Simulation summary

a-InGaZnO (In:Ga:Zn = 3:1:2), O atom (of a hydroxyl; neighbours Zn at 2.14 Å (which has 5 O), In at 2.15 Å (6 O), In at 2.57 Å (6 O); H at 0.979 Å; 0.98 Å from the defect) at interstitial H (charge +1; as a hydroxyl; nearest metals Zn at 2.4 Å, In at 2.5 Å, In at 2.7 Å, Ga at 3.0 Å and In at 3.0 Å), spectral broadening 1 eV, measured ZnO peak used as the energy calibration standard by r2SCAN with half a core hole (remark: not checked against measurements; a learned potential made the glass) => absolute height of the 1st of 3 peaks in the oxygen K-edge absorption spectrum 0.81 Mb, absolute height of the 2nd of 3 peaks in the oxygen K-edge absorption spectrum 1.40 Mb, O K-edge XAS peak height (absolute cross section, 3rd of 3 peaks) 0.44 Mb
gas-phase dissociative electron attachment e⁻ + Zr(NMe2)2 → Zr(NMe2)⁻ + NMe2 by PBE0-D3(BJ)//ωB97X-D3(BJ) (remark: not checked against measurements; a ground state's spin is unsure) => thermochemical threshold at 0 K 3.30 eV
fluorinated bixbyite In₂O₃(111) (3.4 bridging F/nm²) after adsorption of 2.3 HF/nm², removal of one surface atom as InF3(g), A = 1.78 nm² per surface cell by r2SCAN+rVV10 (remark: not checked against measurements; a rebuilt layer, which a real surface needn't reach; an upper bound) => energy of removal at the most favourable site found, using surface ligands where any are needed 5.16 eV
amorphous InGaZnO₄, H atom (neighbours Ga at 1.55 Å (which has 3 O); nearest O at 2.58 and 2.61 Å) at an O vacancy holding one H (charge -1; as H on metal; the missing O was bonded to 1 In, 1 Ga and 2 Zn; nearest metals Ga at 2.0 Å, In at 2.1 Å, Zn at 2.3 Å, Zn at 2.4 Å and In at 3.6 Å) by LAK on r2SCAN geometries (remark: such values missed their lab check, which had only other elements; a learned potential made the glass; it may ionize in a larger cell; metals trap two of the electrons, and in HSE06 such forms are almost never as stable as charge +1) => electric quadrupole coupling constant C_Q of the ²H nucleus 0.079 MHz, quadrupolar asymmetry parameter ηQ 0.14
gaseous CuF(vtms), name: fluoro(vinyltrimethylsilane)copper by B2GP-PLYP-D3(BJ)//ωB97X-D3(BJ) (remark: not checked against measurements; the double hybrid and the other functionals disagree) => ionization energy without geometry relaxation 9.97 eV, adiabatic ionization energy (rearranged cation) 9.51 eV
SrTiO₃ crystallized in a perovskite lattice, film with 0% equibiaxial strain in the (110) plane, R3c symmetry, axes apc ≤ bpc, monodomain, cell fully clamped, 0 K by r2SCAN+rVV10 with PBEsol's Born charges and ε∞ (remark: this method missed its lab check; functionals disagree on how polar it is; seems to include a switch that may be irreversible; the cell is polar, so this may be a frozen ferroelectric's response; its symmetry isn't settled; omits the quantum motion that keeps real SrTiO3 non-polar) => cross-plane relative permittivity εr from the D–E chord between ±1 MV/cm 280, out-of-plane polarization change ΔP⊥ under a field of 1 MV/cm applied in the stiffer sense 12.97 μC cm⁻², ESD (1 MV/cm, field normal to film, stiffer sense) 4.90 J/cm³
HfO2/nitrided SiO2 on Si(001), Si atom (bonded to 4 O at 1.62 to 1.66 Å; 2.7 Å into the amorphous SiO2 from the Si/SiO2 interface at the channel's upper face) in a stack by r2SCAN ΔSCF on HSE06 geometries (remark: atoms' shifts narrowly missed their lab check; one small model of the interface; the frozen core made Si's shifts 12% too large in test molecules; includes this model's interface dipole) => Si 2p binding energy shift relative to the average inside the Si layer 3.50 eV
bare Ru(0001) slab, reaction CF3C2H4SH → C3H4F3S* + H* (by C-H scission), lateral cell area 1.01 nm², under 10 Pa of gas by transition-state theory on r2SCAN+rVV10 (remark: this method missed its lab check on sticking probabilities; with estimated vibrations) => log10(A / s⁻¹) for the reaction from the adsorbed state at 250 °C 13.0, log10 k_fwd (k_fwd in s⁻¹, adsorbed reactant) at 250 °C 7.7
gas-phase dissociative ionization e⁻ + Ti(NMe2)(OH) → Ti(OH) + NMe2⁺ + 2 e⁻ by ωB97M-V//ωB97X-D3(BJ) (remark: not checked against measurements; unsure, as CCSD(T) disagrees; a ground state's spin is unsure; the ion is taken intact, though it has a lower isomer) => thermochemical threshold at 0 K 12.36 eV
NH₃⁺ + InCl₂ + 2e⁻ fragmentation channel of gas-phase InCl₂(NH₃) under electron impact by PBE0-D3(BJ)//ωB97X-D3(BJ) (remark: not checked against measurements) => thermochemical threshold at 0 K 10.89 eV
Σ57 (871)[-111] symmetric tilt grain boundary in fcc Ir by r2SCAN => largest interstitial void radius, measured to the nearest nucleus 2.20 angstrom
SiO2 (P3121), α-quartz structure, in compression along [2-1-10], other stresses relaxed by HSE06 on r2SCAN geometries (remark: not checked against measurements) => theoretical compressive strength estimated at the r2SCAN peak-stress strain 14.4 GPa
intermediate minimum on the potential energy surface for the gas-phase ligand exchange ZnCl₂ + Al(C₂H₅)₃ → Zn(C₂H₅)Cl + Al(C₂H₅)₂Cl, S = 0, new bonds formed and old bonds not yet broken by ωB97X-D3(BJ) => separation of the aluminum and chlorine atoms between which the reaction forms a bond 2.29 angstrom, Al-Cl Mayer bond order (bond formed by the reaction) 0.57
Ru(dmbd) adsorbed on Al-terminated RuAl(100), dmbd: 2,3-dimethylbutadiene by optB88-vdW//rev-vdW-DF2 (remark: the same calculation in rev-vdW-DF2 missed its lab check) => E_form (ref. Ru(s), CH₄(g), H₂(g)) 4.50 eV
niobium (Nb) (Im-3m, no. 229), freestanding NW (wire axis ∥ [110], D = 0.63 nm), 8 atoms per unit cell by RPBE on rescaled r2SCAN geometries (remark: this method missed its lab check on elements' work functions) => work function Φ 3.49 eV
wurtzite CoO(0001) with 5.7 bridging OH per nm² (a model of cobalt's native oxide), carrying the product of MoCl5 → MoCl4* + Cl*, H2 adsorbed, slab cell with a surface area of 1.40 nm² by r2SCAN+rVV10 (remark: the precursor's own reaction is doubtful) => minimum H(molecule)–Mo(surface) distance 2.28 angstrom, sum of the Bader net atomic charges over the adsorbed molecule 0.01 e
reaction iPr-dad* → 2 CH3CH(CH3)NCH* on Si-terminated CoSi2(111), iPr-dad: 1,4-diisopropyl-1,4-diazabutadiene by rev-vdW-DF2 (remark: not checked against measurements) => reaction energy for separately adsorbed reactants and products -0.09 eV
HI* dissociation to H* and I* on the Si-terminated (112) surface of tetragonal MoSi₂ by harmonic transition-state theory on RPBE//rev-vdW-DF2 => decadic logarithm of the forward rate coefficient in s⁻¹ at 200 °C 11.0, decadic logarithm of the forward rate coefficient in s⁻¹ at 300 °C 11.1, decadic logarithm of the forward rate coefficient in s⁻¹ at 400 °C 11.3, log10(k_rev/s⁻¹) at 300 °C, per site at unit coverages -3.7, log10 of the reactive sticking probability at 300 °C -4.2
wurtzite BeO with Mg on 8.33% of the cation sites, stress-free, one quasi-random Be44Mg4O48 cell by r2SCAN+rVV10 => crystal volume per cation-sublattice site 14.35 Å^3, c/a 1.610, mean u parameter 0.3799
Mo(111) with adsorbed MoO₂Cl₂ by detailed balance with unit sticking on rev-vdW-DF2 (remark: this method missed its lab check on binding energies; some starts fell apart, so it may be short-lived) => log10(k_des/s⁻¹) at 200 °C -46.4, log10(k_des/s⁻¹) at 300 °C -35.1, log10(k_des/s⁻¹) at 400 °C -27.2
amorphous In-Ga-Zn oxide (In:Ga:Zn = 2:2:1), O atom (neighbours Zn at 1.95 Å (which has 4 O), In at 2.11 Å (5 O), In at 2.16 Å (6 O), In at 2.24 Å (6 O)), defect-free, quenched sample 3, 1 eV broadening, energy scale calibrated to ZnO's measured peak by LAK with a full core hole on r2SCAN geometries (remark: such values missed their lab check; a learned potential made the glass) => E_peak (O K-edge XAS, peak 5 of 5) 547.0 eV
product complex that precedes separation into SiF(OCH₃)₂(CH₂CH₂CH₃) and Si(OCH₃)(OSiH₃)₃ in the vapor-phase Si(OCH₃)₃(CH₂CH₂CH₃) + SiF(OSiH₃)₃ reaction, singlet; second reactant: a molecular model of a fluoride; surface modeled: silica by ωB97X-D3(BJ) => silicon–oxygen distance for the bond that the reaction cleaves 3.32 angstrom, Mayer bond index of the Si-O bond that the reaction cleaves 0.00, silicon–fluorine distance for the bond that the reaction cleaves 3.16 angstrom, Mayer bond index of the Si-F bond that the reaction cleaves 0.00, separation of the silicon and fluorine atoms between which the reaction forms a bond 1.62 angstrom, Si-F Mayer bond order (bond formed by the reaction) 1.00
cleavage of chlorine from surface-bound SiHCl₃, with SiHCl₂ and Cl both staying adsorbed, on C54-TiSi₂(111) terminated by silicon by rev-vdW-DF2 (remark: this method missed its lab check; a lower path, on which other bonds change too, may exist) => saddle-point energy with respect to the gaseous reactant 0.23 eV
homogeneous gas reaction ZrCl₄ + SiCl₃ → ZrCl₃ + SiCl₄ (abstraction route) by ωB97M-V//ωB97X-D3(BJ) (remark: this method missed its lab check on transition metals' reaction enthalpies) => 298 K reaction enthalpy 6.6 kJ mol⁻¹, Gibbs free energy change for the reaction at 100 °C and 1 bar 10.1 kJ mol⁻¹, Gibbs free energy change for the reaction at 200 °C and 1 bar 11.2 kJ mol⁻¹, Gibbs free energy change for the reaction at 300 °C and 1 bar 12.2 kJ mol⁻¹, Gibbs free energy change for the reaction at 400 °C and 1 bar 13.3 kJ mol⁻¹